Simulation summary

| compound | functional | remark | Γ_hop per path in the easiest direction at 400 °C [s⁻¹] |
|---|---|---|---|
| a single Co adatom on Ru(0001) under 3% of biaxial compression | transition-state theory on r2SCAN+rVV10 | not checked against measurements; only a scale, as the barrier is under 3 kT | 1.8e+11 |